With r²SCAN, we obtain for half-Heusler TiPdSn (space group F-43m) a mean atomic volume of 19.6 Å^3/atom.

With PBEsol, we obtain for hexagonal Al3PtMg3Si2 (space group P-62m, No. 189) a mean atomic volume of 17.1 Å^3/atom.